DFT results

r²SCAN run on LaBi (Fm3̄m, #225) finished: shear modulus = 30 GPa, Young's modulus (Y) = 75 GPa
r²SCAN run on Co₂GeO₄ (I4̄2d, #122) finished: B_0 = 113 GPa [measured: Co2GeO4 (Fd-3m): bulk modulus 192 GPa]
r²SCAN run on Cu₂Mn₃Se₄ (P4̄3m, #215) finished: net magnetization after relaxing the spin orientations = 0.00 T, net magnetisation per magnetic atom with non-collinear spins allowed = 0.00 μ_B
GGA-PBEsol run on YSc₃O₆ (R3, #146) finished: formation energy = -3.6 eV atom⁻¹
HSE run on LiFeSe₂ (P1, #1) finished: calculated band gap = 1.9 eV
r²SCAN run on Sr₂Mg₃S₅ (Cmcm, #63) finished: atomic volume = 23 A^3/atom
r²SCAN+DMFT at 600 K with a fixed double counting run on BaPd₅Bi₃ (Cmcm, #63) finished: minimum of the magnetic-ion character at the VBM and at the CBM (DMFT, 0 if gapless or if the gap is set by a wide band) = 0.00 %
r²SCANh run on Sm₄Lu₂O₉ (C2/m, #12) finished: atomic volume = 14 A^3/atom
r²SCAN run on Cs₃Sb₃O₈ (P3̄m1, #164) finished: ρ = 5.11 g/cm^3, ΔE vs. competing phases = 182 meV per atom, E_coh per atom = 3.79 eV atom⁻¹
r²SCAN+DMFT at 600 K with a fixed double counting, paramagnetic run on Ti₁₅MnC₁₃ (R3m, #160), double counting: fixed, bands: r2scan, kelvin: 600 finished: paramagnetic DMFT band gap = 0.0 eV, largest long-lived local moment along one axis in paramagnetic DMFT = 1.68 μ_B, largest instantaneous local magnetic moment along one axis from DMFT = 2.49 μ_B
HSE run on K₄Ag₄BrF₁₅ (Cm, #8) finished: calculated minimum vertical gap between the valence and conduction bands = 2.42 eV, calculated E_g (with SOC) = 2.25 eV
r²SCAN run on Cu₃ZrO₄ (C2/m, #12) finished: largest local moment = 0.60 μ_B, magnetization = 0.00 T, FM stabilisation energy against the most favourable competing order = -13 meV per magnetic atom